First-principles data

crystal & case & method & remark & E$_{TS}$ − E$_{IS}$, with the reactants adsorbed separately as the initial state [eV] \\
\hline
the reaction Ru(CH2CHCHCH2)(PhEt)* + O* → Ru(CH2CHCHCH)(PhEt)* + OH* on Ru(0001) & PhEt: ethylbenzene & rev-vdW-DF2 & this method missed its lab check & 1.56 \\
conversion of adsorbed CCHCHCCCHO and adsorbed oxygen into adsorbed CCHCHCCCO and adsorbed OH on Mo(111) & - & r²SCAN+rVV10//rev-vdW-DF2 & the same calculation in rev-vdW-DF2 missed its lab check & 1.39 \\
the reaction CH3CHC(O)CHCHCHCH* + O* → CH3CHC(O)CHCHCHC* + OH* on Rh(111) & - & r²SCAN+rVV10//rev-vdW-DF2 & the same calculation in rev-vdW-DF2 missed its lab check; the slab's lower magnetic state isn't used & 1.35 \\
Langmuir–Hinshelwood step cyclo[CH(O)CHCH$_{2}$CHCHCH](a) + O(a) → cyclo[CH(O)CHCHCHCHCH](a) + OH(a) over Ir(111) & - & rev-vdW-DF2 & this method missed its lab check & 1.57 \\